{"compound": "thermal ALD of ruthenium by successive exposures of Ru(0001) to Ru(acac)2(CO)2, HI and H2", "system": "doses: 10 Pa for 2 s then 100 Pa for 10 s then 100 Pa for 10 s, with 5 s purges, acac: acetylacetonate", "method": "a mean-field microkinetic model on optB88-vdW//rev-vdW-DF2 (worse than guessing on published processes)", "remark": "this model missed its lab check; the model has no sink for the precursor's carbon, so any that stays limits growth; self-limited growth, with solid C favoured", "net Ru loading per cycle at T = 200 °C [atoms/nm²]": 0.41, "net Ru loading per cycle at T = 300 °C [atoms/nm²]": 1.0, "net Ru loading per cycle at T = 400 °C [atoms/nm²]": 1.3}
{"compound": "thermal ALD of RuSi on Ru/Si-terminated CsCl-type RuSi(110) from [RuCl2(CO)3]2, then SiCl4, then H2", "system": "doses: 10 Pa for 2 s then 100 Pa for 10 s then 100 Pa for 10 s, with 5 s purges", "method": "a mean-field microkinetic model on rev-vdW-DF2 (worse than guessing on published processes)", "remark": "this model missed its lab check; growth from the precursor alone may be false; the model has no sink for the precursor's carbon, so any that stays limits growth; self-limited growth, off the film's composition; not yet steady", "net Ru loading per cycle at T = 100 °C [atoms/nm²]": 0.31, "net Si loading per cycle at T = 100 °C [atoms/nm²]": 0.00}